First-principles data

At the LDA on rescaled PBEsol geometries level, the type-B ledge (close-packed, with a triangular microfacet as its riser) on the (111)-oriented surface of rhodium (Rh) (Fm-3m) (unreconstructed, one layer high, from the vicinal (221) surface with terraces 7.7 Å wide) (remark: the same calculation in r2SCAN+rVV10 missed its lab check) shows a step formation energy E<sub>step</sub> per unit cell along the step of 550 meV and a formation energy per unit length of step edge of 207.2 meV/Å.
According to ωB97M-V//ωB97X-D3(BJ), the gas-phase dissociation Ru(EtCp)Et⁺ → Ru(EtCp)⁺ + C2H5 (remark: not checked against measurements) has a fragmentation energy at 0 K of 2.26 eV.
At the LAK on r2SCAN geometries level, SnO<sub>2</sub> (P42/mnm) with a substitutional zirconium concentration of 1.7×10²¹ cm⁻³ (6.25% of the tin positions) (periodic array of neutral dopants, at the undoped r2SCAN lattice, no spin-orbit coupling) (remark: not checked against measurements) shows a mean energy of the lowest Zr d level in the conduction band (above the valence band edge) of 4.65 eV, a bottom of the lowest Zr d level in the conduction band (above the valence band edge) of 4.34 eV, a top of the lowest Zr d level in the conduction band (above the valence band edge) of 4.72 eV, a filling of the lowest Zr d level in the conduction band of 0.0 % and a share on Zr of the lowest Zr d level in the conduction band of 61 %.
According to r²SCAN, P-site-doped InP (F-43m) with 6.1×10²⁰ Ge atoms per cm³ (3.12% of that sublattice) (periodic array of neutral dopants, at the undoped r2SCAN+rVV10 lattice, no spin-orbit coupling) (remark: the same calculation in HSE06 missed its lab check) has a blue shift of the absorption edge of 0.191 eV, an optical effective mass of holes m*<sub>opt</sub> of 0.513 mₑ and an unscreened plasma energy ħω_p of 1.28 eV.
According to ωB97X-D3(BJ), gaseous WHF2⁺ (triplet, cation of: difluorohydridotungsten) has a tungsten–hydrogen distance of 1.678 Å, a center-to-ligand W-F separation of 1.784 Å, an angle subtended at W by two F atoms of 144 deg and a F–W–H valence angle of 108 deg.
According to HSE06 on r2SCAN+rVV10 geometries, t-phase (P42/nmc) HfO<sub>2</sub> with La and Y dopants on 6.25% and 6.25% of the cation sites and compensating vacancies on 3.12% of the O sublattice (stress-free, one quasi-random Hf28La2Y2O62 cell) (remark: the same calculation in r2SCAN+rVV10 missed its lab check; the tetragonal cell is distorted, and is tetragonal only on average) has an energy relative to the polar o-phase (Pca2_1) of -2.8 meV per formula unit.
At the r²SCAN level, the Si-terminated fluorite CoSi<sub>2</sub>(111)/F/Si-terminated fluorite CoSi<sub>2</sub>(111) junction with 3.3 F atoms/nm² (listed from the bottom up, close-packed rows parallel, the two leads aligned) (remark: an idealized interface) shows an average Bader charge per F atom in the interlayer of -0.98 e, a shortest fluorine-silicon distance of 1.76 Å and a shortest fluorine-cobalt distance of 2.77 Å.
According to r²SCAN, the Σ5 (430)/(100)[001] asymmetric tilt grain boundary in rock-salt TiN (remark: not checked against measurements) has a Griffith work of fracture to the crystal's plain, relaxed surfaces of 2.12 J m-2 and an energy per unit area to cleave the defect-free crystal along the boundary planes of 4.17 J m-2.
According to HSE06, interstitial sulfur within the layer of free-standing single-layer 2H-WS<sub>2</sub> (remark: the same atoms are lower as another defect; not checked against measurements) has an E<sub>f</sub>^0 referenced to α-sulfur of 7.04 eV, a formation energy of the neutral defect under W-rich conditions of 8.41 eV and a formation energy of the neutral defect under S-rich conditions of 7.04 eV.
According to detailed balance with unit sticking on r2SCAN+rVV10//rev-vdW-DF2, PH<sub>3</sub> adspecies on the Si-terminated (011) surface of IrSi (cell axes b < a < c) (remark: the same calculation in rev-vdW-DF2 missed its lab check on binding energies) has a log10(k<sub>des</sub>/s⁻¹) at 200 °C of 1.9, a log10(k<sub>des</sub>/s⁻¹) at 300 °C of 4.4 and a log10(k<sub>des</sub>/s⁻¹) at 400 °C of 6.1.
At the r²SCAN level, monoclinic (P21/c) Hf0.5Zr0.5O2 with uncompensated vacancies on 1.56% of the O sites (stress-free, one quasi-random Hf16Zr16O63 cell) (remark: not checked against measurements) shows an energy relative to the polar o-phase (Pca2_1) of -49.5 meV per formula unit.
According to transition-state theory on optB88-vdW//r2SCAN+rVV10, the reaction MoCl5 → MoCl5* (between the inhibitors) at a full inhibitor layer of acetic acid (bound by AcOH + OH* → C2H3O2* + H2O; 5.7 per nm²), less one molecule per cell, on wurtzite CoO(0001) with 5.7 bridging OH per nm² (a model of cobalt's native oxide) (1.40 nm² cell, gas at 10 Pa) (remark: not checked against measurements; from a constrained structure, not a true saddle; its electronic state is in doubt; the top may be a constrained point on the way into the layer; this method nearly closes the oxide's gap; with estimated vibrations) has a log10 of the first-order rate constant for reaction of the adsorbed species, in s⁻¹, at 400 °C of 9.6.
According to r2SCAN with HSE06 band edges, the F<sub>i</sub> defect in boron carbide (B<sub>4</sub>C) (Cm) (remark: a lower state may be missing) has a most positive thermodynamically stable charge state of 1 e and a lowest stable defect charge state of -1 e.
At the r2SCAN+rVV10 level, the reaction Ru(EtCp)2 → C14H17Ru* + H* (dissociative adsorption) on Ir(111), with a quarter layer of O in fcc hollows (2×2) (1.02 nm² cell) shows a ZPE contribution to the surface reaction barrier E<sub>a</sub>, referenced to the adsorbed reactant of -0.15 eV, a ZPE contribution to the saddle-point energy relative to the separated reactants of -0.15 eV, a zero-point correction to E<sub>ads</sub> before reaction of 0.00 eV and a zero-point energy correction to the reaction energy from the separated reactants to the product of -0.13 eV.
According to rev-vdW-DF2, the reaction Al(C2H5)(Cp)* → Al(C2H5)* + (Cp)* on Al-terminated θ-CuAl2(001) (remark: this method puts whole depositions too far uphill; a bond is so stretched that an adsorbate may be little more than its pieces) has a ΔE<sub>rxn</sub> (species adsorbed separately) of -0.20 eV.
According to r2SCAN + Boltzmann transport with electron-phonon scattering, fluorite-type PtSn<sub>2</sub> (Fm-3m) (remark: this method missed its lab check) has a phonon contribution to the electrical resistivity at 295 K of 11.6 μΩ-cm and an EMFP at 295 K (ρλ product / phonon-limited resistivity) of 12.6 nm.
At the r2SCAN+rVV10 level, the reaction Mg(acnac)* + Cl* → Mg vacancy + MgCl(acnac)(g) (acnac = 4-iminopent-2-en-2-olate) at a top Mg atom (originally bonded to 5 Cl) on MgCl<sub>2</sub>(10-14) facet (1.56 nm² cell) (remark: not checked against measurements) shows an energy required for desorption of the etch product of 2.83 eV.
At the optB88-vdW//rev-vdW-DF2 level, SiH<sub>3</sub>SiH<sub>2</sub>SiH<sub>2</sub>(ads) on NiSi(111) (Ni/Si-terminated, precovered with Cp at 1.9 × 10¹⁴ cm⁻²) (1.54 nm² cell) (remark: the same calculation in rev-vdW-DF2 missed its lab check on clean surfaces; the clean surface's cell may differ in width) shows a weakening of adsorption relative to the clean surface (positive if weaker) of -0.24 eV.
According to ωB97M-V//ωB97X-D3(BJ), the gas-phase dissociation Ru(MeCp)H → RuH + MeCp (remark: not checked against measurements) has a D_0 of 3.72 eV.
At the r2SCAN+rVV10 level, an N atom (in C8H25HfN4; bonded to 2 C and Hf; one of 2 alike) of reacted Hf(NMe2)4 (turned into C8H25HfN4 (with H from the slab, on O and Ti)) on hydroxyl-covered anatase TiO<sub>2</sub>(001) with a terminal OH density of 4.7 × 10¹⁴ cm⁻² (coverage 0.78 per nm²) (remark: the real surface's full reconstruction is left out; other products may be lower) shows a d(N–C) of 1.45 Å, a d(N–Hf) of 2.06 Å and a vertical distance above the highest heavy atom of the adsorbate-free surface of 2.1 Å.
At the binary-encounter-Bethe (BEB) theory on Hartree-Fock orbitals with an ωB97M-V threshold level, gaseous PdF3 (name: palladium trifluoride) (remark: not checked against measurements; its ionization threshold is unsure; Hartree-Fock's electronic state may differ from DFT's) shows a total electron-impact ionization cross section Q<sub>ion</sub>(15 eV) of 0.0493 Å², a total electron-impact ionization cross section Q<sub>ion</sub>(20 eV) of 0.737 Å², a total electron-impact ionization cross section Q<sub>ion</sub>(30 eV) of 2.80 Å², a total electron-impact ionization cross section Q<sub>ion</sub>(50 eV) of 5.14 Å², a total electron-impact ionization cross section Q<sub>ion</sub>(70 eV) of 6.17 Å² and a total electron-impact ionization cross section Q<sub>ion</sub>(100 eV) of 6.73 Å².
At the r2SCAN-D4//ωB97X-D3(BJ) level, the gas-phase dissociative electron attachment e⁻ + Ph → C6H4⁻ (SMILES c1ccccc#1) + H (parent molecule: phenyl radical) (remark: not checked against measurements) shows a thermodynamic threshold (T = 0 K) of 2.95 eV.
At the r2SCAN+rVV10 on rev-vdW-DF2 geometries level, an ordered monolayer of the phosphonic acid C11H26NO3P (R-PO(OH)2 → RPO3H* + H*, R = 11-aminoundecyl, H* on a surface anion) on bare (-111) surface of the monoclinic polymorph of HfO<sub>2</sub> (remark: this kind of calculation missed its lab check; at one density or more, a proton has passed between the heads, so the equation gives their average form; at one density or more, protons moved, so the layer isn't quite the equation's product) shows a surface coverage giving the lowest energy per molecule, out of 2.29 and 4.58 of 2.29 molecules/nm².
According to ωB97M-V//ωB97X-D3(BJ), gaseous SiH2(OMe2) (name: (dimethyl ether)dihydridosilicon) (remark: not checked against measurements) has a VIE of 7.67 eV, an IE_ad of 6.93 eV, an adiabatic electron affinity for forming the anion as weakly bound fragments of 0.37 eV and a VDE of the anion (dissociated into weakly bound fragments) of 1.20 eV.